Formula	Space group	Functional	Energy of mixing from NbNi and VNi in the P4/nmm structure [meV/atom]
Nb1 Ni4 V3	#107	RPA@r2SCAN	26.18